First-principles data

With DFT-PBE, we obtain for a TaAl(11-20) slab (space group R-3m, no. 166) (film thickness 8.8 Å) a density of states within about 0.2 eV of the Fermi level of 0.734 states/eV per atom.